Simulation summary

When cubic ordered Mg0.5Cd0.5S (P213) is calculated with DFT-r2SCAN, the mass density is 3.79 g/cm3, the decomposition energy (negative if stable) is 126 meV per atom and the cohesive energy per atom is 3.29 eV atom⁻¹.

Measurements on NiLiO2 (layered, R-3m) find a density of 4.7 g/cm³. When monoclinic NiLiO2 (C2/m) is calculated with r2SCAN+U+rVV10, the mass density is 4.90 g/cm3 and the decomposition energy (negative if stable) is 9 meV per atom.

We ran r2SCAN+rVV10 on orthorhombic Nb2PdS4 (Pbam) and found that its mass density is 4.63 g/cm3, its decomposition energy (negative if stable) is 378 meV per atom, its cohesive energy per atom is 5.06 eV atom⁻¹ and its DOS at EF is 0.71 per eV per atom.

When AlAsO4 (alarsite, P3121) is measured, the density is 3.32 g/cm³. When tetragonal AlAsO4 (I41md) is calculated with DFT-r2SCAN, the mass density is 5.12 g/cm3, the decomposition energy (negative if stable) is 22 meV per atom and the cohesive energy per atom is 5.12 eV atom⁻¹.

When tetragonal Mg3BaTe4 (I-42m) is calculated with DFT-r2SCAN, the mass density is 4.34 g/cm3, the decomposition energy (negative if stable) is 114 meV per atom and the cohesive energy per atom is 3.24 eV atom⁻¹.

In the lab, BiXeF9 (P-1) shows a density of 4.69 g/cm³ (single crystal, calculated from X-ray cell, X-ray diffraction). We ran r2SCAN+D4 on BiXeF9 (P1) and found that its mass density is 4.84 g/cm3 and its decomposition energy (negative if stable) is 56 meV per atom.

When tetragonal Cd3Pt2Ca12 (I4/mmm) is calculated with DFT-r2SCAN, the mass density is 3.72 g/cm3, the decomposition energy (negative if stable) is 31 meV per atom, the cohesive energy per atom is 2.74 eV atom⁻¹ and the DOS at EF is 1.03 per eV per atom.

Experiment gives LiCrS2 (ordered NiAs type, P-3m1) a density of 3.26 g/cm³ (X-ray density, X-ray diffraction). We ran r2SCAN+rVV10 on LiCrS2 (I41/amd) and found that its mass density is 3.32 g/cm3, its decomposition energy (negative if stable) is 126 meV per atom and its cohesive energy per atom is 4.06 eV atom⁻¹.

We ran DFT-PBE on monoclinic MgCs2GeSe4 (C2) and found that its mass density is 3.75 g/cm3, its decomposition energy (negative if stable) is -10 meV per atom and its cohesive energy per atom is 3.16 eV atom⁻¹.

We ran DFT-r2SCAN on hexagonal SnIr3Li4C (P63) and found that its mass density is 9.60 g/cm3, its cohesive energy per atom is 4.47 eV atom⁻¹ and its DOS at EF is 0.36 per eV per atom.

We ran r2SCAN+rVV10 on rhombohedral TlNaO2 (R-3m) and found that its mass density is 8.15 g/cm3, its decomposition energy (negative if stable) is -163 meV per atom and its cohesive energy per atom is 3.55 eV atom⁻¹.

We ran DFT-r2SCAN on hexagonal Fe5Sb4 (P63/mmc) and found that its mass density is 7.99 g/cm3, its decomposition energy (negative if stable) is 128 meV per atom, its cohesive energy per atom is 3.59 eV atom⁻¹ and its DOS at EF is 0.52 per eV per atom.

When H2O (Cmc21) is measured, the density is 0.92 g/cm³ (ice XI (orthorhombic)). When H2O (hexagonal, P63/mmc) is measured, the cohesive energy is 3.3365 eV per atom (0 K). When ice XI (H2O) is calculated with DFT-PBE, the mass density is 0.97 g/cm3 and the cohesive energy per atom is 3.60 eV atom⁻¹.

When hexagonal Ag3Mg4 (P63/m) is calculated with DFT-r2SCAN, the mass density is 5.31 g/cm3, the decomposition energy (negative if stable) is 52 meV per atom, the cohesive energy per atom is 2.34 eV atom⁻¹ and the DOS at EF is 0.33 per eV per atom.

We ran DFT-r2SCAN on hexagonal NiMoAs (P-62m) and found that its mass density is 9.51 g/cm3, its decomposition energy (negative if stable) is 44 meV per atom, its cohesive energy per atom is 4.59 eV atom⁻¹ and its DOS at EF is 0.82 per eV per atom.

In experiments on CoF3 (phase not stated), the density is 3.88 g/cm³ (hexagonal crystals). We ran r2SCAN+U on monoclinic CoF3 (C2/c) and found that its mass density is 4.01 g/cm3 and its decomposition energy (negative if stable) is -145 meV per atom.